Mn dissolved interstitially in a-SiCN:H with 39% H (charge state +3, averaged over the lowest-energy site in each cell) was studied in r2SCAN meta-GGA (remark: the glass is a bond-switching model; charge or spin leaves the guest in some cells), where its q_Bader(Mn) equals 1.40 e and its N↑ − N↓ equals 4 Bohr magnetons. An O atom (bonded to 3 In and 1 Zn; 2.60 Å from the defect) at an O vacancy (charge +2; the missing O was bonded to 1 In, 2 Ga and 1 Zn; nearest metals In at 2.0 Å, Ga at 2.0 Å, Zn at 2.2 Å, Ga at 2.4 Å and Ga at 3.4 Å) in amorphous In-Ga-Zn oxide (In:Ga:Zn = 2:3:1) was studied in r2SCAN meta-GGA (remark: such values missed their lab check; a learned potential made the glass; includes a lasting rearrangement of the glass), where its ¹⁷O C_Q equals 3.46 MHz and its electric-field-gradient (EFG) asymmetry η equals 0.64. fluorine transfer to the surface (MoF6* → MoF5* + F*) on Si-terminated Mo3Si(110) with an initial Si adatom density of 8.9 nm⁻² (slab cell with a surface area of 1.35 nm²) was studied in harmonic transition-state theory on rev-vdW-DF2 (remark: this method missed its lab check on clean surfaces' barriers; may be too fast, as any rise to the separated fragments isn't counted; further bonds break past the saddle), where its log10 of the rate constant of the forward reaction in s⁻¹ at 200 °C equals 9.3, its log10 of the rate constant of the forward reaction in s⁻¹ at 300 °C equals 9.8, its log10 of the rate constant of the forward reaction in s⁻¹ at 400 °C equals 10.1 and its log10 of the reaction probability per incident gas molecule at 300 °C equals 0.0. Within PBEsol on r²SCAN geometries, vacancy-assisted palladium migration in tantalum hemicarbide (Ta2C) [No. 164] (substitutional on the Ta site, paired with V_Ta) (remark: not checked against measurements; activation energies built on it missed their lab check) is found to have a barrier to migration parallel to the (001) plane of 2.94 eV, an upper bound on the 3D migration barrier of 4.84 eV and an energy of the highest solute–vacancy exchange transition state above the lowest-energy solute–vacancy pair of 2.58 eV. The band of the bend of CH bonded to two C and Pt (the 6th highest in wavenumber of 7 such; 2 modes per cell) at the reacting site after the step Pt(MeCp)Me3 → Pt(MeCp)Me2* + Me* on p(2×2)-O on Ru(0001) at a quarter monolayer in hcp hollows (1.0 nm² per periodic cell) was studied in r²SCAN+rVV10 (remark: such values missed their lab check in r2SCAN+rVV10; the product may have lower forms), where its intensity-weighted band centre (harmonic) equals 879 cm⁻¹ and its harmonic frequency ω of the deuterated analog (D for H) equals 685 cm⁻¹. Within DD-PBE0 on HSE06 geometries, Y on Al's site next to Zn on Al's site in wurtzite AlN [P63mc] (charge +1, spin 1, about C1 symmetry, nucleus: Al with 4 N at 1.85 to 1.88 Å, 1.87 Å from the atom with the most spin) (remark: the isotropic part lacks core polarization) is found to have a ²⁷Al Fermi contact coupling A_iso of -12.5 MHz and an axial part b of the aluminum-27 hyperfine interaction (A∥ = A_iso + 2b) of 0.42 MHz. Within r2SCAN meta-GGA, an In atom (with a share of the trapped electrons; neighbours O at 2.18, 2.20, 2.27 and 2.34 Å; nearest metal Zn at 2.80 Å; 4.44 Å from the defect) at interstitial H (charge -1; as a hydroxyl; nearest metals Zn at 2.3 Å, Zn at 2.3 Å, Zn at 2.5 Å, Zn at 2.6 Å and Zn at 2.8 Å) in a-InGaZnO (In:Ga:Zn = 2:1:3) (remark: a learned potential made the glass; metals trap two of the electrons, and in HSE06 such forms are almost never as stable as charge +1; includes a lasting rearrangement of the glass) is found to have a change in s-orbital occupation in the atomic sphere relative to the same atom in the defect-free structure of 0.14. Within transition-state theory on RPBE//r²SCAN+rVV10, the reaction GeCl2(g) + H* → GeHCl2* (insertion in a surface bond) at a surface Ge atom on H-terminated Ge(111) (in-plane supercell area 1.25 nm²) (remark: not checked against measurements) is found to have a log rate (base 10, s⁻¹ per free site) with the gas at 1 Torr as the initial state, at 300 °C of -9.7, a log rate (base 10, s⁻¹ per free site) with the gas at 1 Torr as the initial state, at 400 °C of -8.1 and a log rate (base 10, s⁻¹ per free site) with the gas at 1 Torr as the initial state, at 500 °C of -6.8. Within ωB97X-D3(BJ), the reactant complex of the gas-phase oxidative addition Rh(EtCp) + PH3 → RhH(EtCp)(PH2) (spin multiplicity 3) is found to have an entropy relative to the separated reactants at 298 K and 1 bar of -149.8 J/(mol K), a Hirshfeld partial charge summed over the first reactant's atoms of -0.07 e and an α minus β electron population on the first reactant's atoms of 1.89. Within optB88-vdW//rev-vdW-DF2, the reaction N2H4* → NH2NH* + H* on Rh(111) precovered with 1.3 (Cp) per nm² (1.57 nm² cell) (remark: the same calculation in rev-vdW-DF2 missed its lab check on clean surfaces' barriers) is found to have an E_a from the adsorbed reactant of 0.76 eV and a reverse reaction barrier with respect to separately adsorbed products of 1.15 eV. Ca on Hf's site next to W on Hf's site in monoclinic HfO2 [P21/c] (charge +1, spin 1/2, about C1 symmetry, nucleus: W with 7 O at 1.81 to 2.30 Å, part of the defect, 3.76 Å from the atom with the most spin) was studied in HSE06 hybrid DFT (remark: transition-metal guests' couplings missed their lab check; this charge is never the stable one; the PAW potential made test molecules' isotropic parts too large; the isotropic part lacks core polarization; in a test radical the isotropic part was over 25% off the all-electron value), where its A_iso(¹⁸³W) equals -0.35 MHz. An O atom (neighbours In at 2.13 Å (which has 5 O), In at 2.16 Å (6 O), In at 2.18 Å (6 O)) in amorphous In-Zn oxide (In:Zn = 2:1) (defect-free, quenched sample 3, 1 eV broadening, energy scale calibrated to ZnO's measured peak) was studied in LAK with a full core hole on r²SCAN geometries (remark: not checked against measurements; a learned potential made the glass), where its X-ray absorption cross-section σ at O K-edge peak 1 of 3 equals 0.99 Mb, its σ_peak (O K-edge, 2nd of 3 peaks) equals 0.82 Mb and its O K-edge NEXAFS cross section at the 3rd of 3 maxima equals 0.73 Mb. Within rev-vdW-DF2, the CH3CH2CH2C* → CH3CH2CHC* + H* step on a η2-CuAl(001) slab with Al/Cu termination, Miller indices referred to axes b < c < a (remark: not checked against measurements) is found to have a reaction energy E_rxn, non-interacting separate adsorbates of 0.53 eV. Within HSE06 on r²SCAN geometries, an O atom (bonded to 3 Ga; to 2 Ga without the defect; 3.50 Å from the defect) at an O vacancy holding one H (charge -1; as H on metal; the missing O was bonded to 3 Ga; nearest metals Ga at 1.4 Å, Ga at 1.9 Å, Ga at 2.0 Å, Ga at 3.2 Å and Ga at 3.5 Å) in amorphous ternary oxide containing indium and gallium in a mole ratio of 1 to 5 (remark: such values missed their lab check; a learned potential made the glass; metals trap two of the electrons, and in HSE06 such forms are almost never as stable as charge +1) is found to have a ¹⁷O C_Q of 6.50 MHz. boron arsenide (BAs) [No. 216] (isotropic in-plane tensile strain, (100) orientation, out-of-plane lattice spacing optimized) was studied in r2SCAN meta-GGA, where its mean in-plane Cauchy stress at a biaxial strain of 0.8% equals 2.51 GPa, its mean in-plane Cauchy stress at a biaxial strain of 2% equals 5.98 GPa, its mean in-plane Cauchy stress at a biaxial strain of 4% equals 11.1 GPa, its mean in-plane Cauchy stress at a biaxial strain of 6% equals 15.4 GPa, its mean in-plane Cauchy stress at a biaxial strain of 8% equals 19.0 GPa and its mean in-plane Cauchy stress at a biaxial strain of 10% equals 21.9 GPa. Interstitial Ti in zinc-blende GaAs [F-43m] (charge +2, spin 1, about C3v symmetry, nucleus: Ga with 4 As at 2.44 to 2.46 Å, 6.21 Å from the atom with the most spin, mean of 3 alike) was studied in HSE06 hybrid DFT, where its N↑ − N↓ in the atom's Voronoi cell equals 0.001 electrons and its p contribution to the site's PAW-sphere spin magnetisation equals 0.001 electrons.